r²SCAN gives the P63mc phase of ZnO incorporating 1.2×10²¹ Mn atoms per cm³ in place of 2.78% of its Zn atoms (periodic dopants in the neutral charge state, lattice vectors of the r2SCAN-relaxed undoped host, spin-orbit effects omitted) (remark: not checked against measurements) a shift of the valence band edge on doping (aligned at the host's cores) of -0.054 eV, a spectral weight kept by the valence band edge of 82 %, a share of the valence band edge on Mn of 1.6 %, a spin splitting of the valence band edge (minority minus majority) of 0.046 eV, a shift of the conduction band edge on doping (aligned at the host's cores) of 0.032 eV and a spectral weight kept by the conduction band edge of 99 %.
r²SCAN gives cerium-doped cubic SrTiO<sub>3</sub> (space group Pm-3m), 3.7% Ti-site substitution, 6.2×10²⁰ cm⁻³ (periodic dopants in the neutral charge state, lattice vectors of the r2SCAN-relaxed undoped host, spin-orbit effects omitted) (remark: not checked against measurements; forms that distort the whole host were lower) a shift of the valence band edge on doping (aligned at the host's cores) of -0.026 eV, a spectral weight kept by the valence band edge of 99 %, a share of the valence band edge on Ce of 0.0 %, a shift of the conduction band edge on doping (aligned at the host's cores) of 0.026 eV, a spectral weight kept by the conduction band edge of 83 % and a share of the conduction band edge on Ce of 0.1 %.
r²SCAN gives In2O3 (Ia-3) with Mo on 3.12% of the In sites (9.5×10²⁰ cm⁻³) (periodic array of neutral dopants, site beside 6 O, at the undoped r2SCAN lattice, site symmetry -3, no spin-orbit coupling) (remark: not checked against measurements; another form is close in energy, and other methods may prefer it; dopant states pin the Fermi level, so the carrier count is an estimate) a shift of the valence band edge on doping (aligned at the host's cores) of -0.031 eV, a spectral weight kept by the valence band edge of 92 %, a share of the valence band edge on Mo of 0.2 %, a spin splitting of the valence band edge (minority minus majority) of 0.012 eV, a shift of the conduction band edge on doping (aligned at the host's cores) of 0.063 eV and a spectral weight kept by the conduction band edge of 93 %.
TASK on r2SCAN geometries predicts that InP (F-43m) with Hg on 1.56% of the In sites (3.1×10²⁰ cm⁻³) (periodic array of neutral dopants, at the undoped r2SCAN+rVV10 lattice, no spin-orbit coupling) (remark: not checked against measurements) has a shift of the valence band edge on doping (aligned at the host's cores) of 0.089 eV, a spectral weight kept by the valence band edge of 89 %, a share of the valence band edge on Hg of 3.6 %, a shift of the conduction band edge on doping (aligned at the host's cores) of 0.017 eV, a spectral weight kept by the conduction band edge of 100 % and a share of the conduction band edge on Hg of 0.6 %.
r2SCAN on r2SCAN+rVV10 geometries predicts that 2H-MoTe2 (P63/mmc) with Se on 6.25% of the Te sites (1.6×10²¹ cm⁻³) (bulk layered crystal, periodic array of neutral dopants, at the undoped r2SCAN+rVV10 lattice, no spin-orbit coupling) (remark: not checked against measurements) has a shift of the valence band edge on doping (aligned at the host's cores) of 0.022 eV, a spectral weight kept by the valence band edge of 98 %, a share of the valence band edge on Se of 2.4 %, a shift of the conduction band edge on doping (aligned at the host's cores) of 0.007 eV, a spectral weight kept by the conduction band edge of 84 % and a share of the conduction band edge on Se of 1.0 %.
LAK on r2SCAN geometries gives InAs (space group F-43m) doped with Cl to 1.1×10²¹ cm⁻³ (6.25% substitution of As) (periodic array of neutral dopants, at the undoped r2SCAN+rVV10 lattice, site symmetry mm2, no spin-orbit coupling) (remark: not checked against measurements; the host is distorted throughout the cell) a shift of the valence band edge on doping (aligned at the host's cores) of -0.112 eV, a spectral weight kept by the valence band edge of 79 % and a share of the valence band edge on Cl of 1.1 %.
TASK on r2SCAN geometries predicts that Ge-doped GaSb (F-43m, 2.7×10²⁰ cm⁻³, 1.56% of Ga sites substituted) (periodic impurity array (q = 0), undoped r2SCAN+rVV10 latt. params., w/o SOC) (remark: not checked against measurements) has a shift of the valence band edge on doping (aligned at the host's cores) of -0.022 eV, a spectral weight kept by the valence band edge of 100 % and a share of the valence band edge on Ge of 0.2 %.
r²SCAN gives c-BN:Ge (F-43m) with Ge_B on 1.56% of B sites, 1.3×10²¹ cm⁻³ (periodic dopants in the neutral charge state, lattice vectors of the r2SCAN-relaxed undoped host, spin-orbit effects omitted) (remark: not checked against measurements) a shift of the valence band edge on doping (aligned at the host's cores) of -0.039 eV, a spectral weight kept by the valence band edge of 99 %, a share of the valence band edge on Ge of 0.3 %, a shift of the conduction band edge on doping (aligned at the host's cores) of -0.134 eV, a spectral weight kept by the conduction band edge of 98 % and a share of the conduction band edge on Ge of 6.1 %.
LAK on r2SCAN geometries gives tin-doped α-Ga<sub>2</sub>O<sub>3</sub> (R-3c), 3.12% Ga-site substitution, 1.3×10²¹ cm⁻³ (periodic dopants in the neutral charge state, lattice vectors of the r2SCAN-relaxed undoped host, spin-orbit effects omitted) (remark: not checked against measurements) a shift of the valence band edge on doping (aligned at the host's cores) of -0.056 eV, a spectral weight kept by the valence band edge of 98 %, a share of the valence band edge on Sn of 0.1 %, a shift of the conduction band edge on doping (aligned at the host's cores) of -0.116 eV, a spectral weight kept by the conduction band edge of 99 % and a share of the conduction band edge on Sn of 4.0 %.
r²SCAN predicts that Si<sub>3</sub>Ge (P-4m2) with a substitutional Sn concentration of 3.8×10²⁰/cm³ (1.04% of Si lattice sites) (ordered alloy, periodic neutral dopants, site beside 2 Si and 2 Ge, undoped r2SCAN lattice, site symmetry mm2, no SOC) (remark: not checked against measurements; another form is close in energy, and other methods may prefer it) has a shift of the valence band edge on doping (aligned at the host's cores) of 0.020 eV, a spectral weight kept by the valence band edge of 98 %, a share of the valence band edge on Sn of 2.2 %, a shift of the conduction band edge on doping (aligned at the host's cores) of 0.000 eV, a spectral weight kept by the conduction band edge of 99 % and a share of the conduction band edge on Sn of 0.7 %.
r²SCAN gives Te-doped diamond (Fd-3m) with [Te] = 1.4×10²¹ cm⁻³ (0.781 at.% on C sites) (non-SOC calculation, ordered array of charge-neutral dopants, undoped r2SCAN cell parameters, dopant point group 3m) (remark: not checked against measurements; another form is close in energy, and other methods may prefer it) a shift of the valence band edge on doping (aligned at the host's cores) of 0.045 eV, a spectral weight kept by the valence band edge of 94 % and a share of the valence band edge on Te of 3.5 %.
LAK on r2SCAN geometries gives I-doped SnO<sub>2</sub> (P42/mnm, 2.08% of O sites substituted, 1.1×10²¹ cm⁻³) (neutral-dopant supercell, cell held at the pristine r2SCAN lattice, mirror-only site symmetry, spin-orbit coupling omitted) (remark: not checked against measurements; another form is close in energy, and other methods may prefer it) a shift of the valence band edge on doping (aligned at the host's cores) of -0.144 eV, a spectral weight kept by the valence band edge of 62 %, a share of the valence band edge on I of 8.3 %, a shift of the conduction band edge on doping (aligned at the host's cores) of 0.030 eV, a spectral weight kept by the conduction band edge of 95 % and a share of the conduction band edge on I of 2.0 %.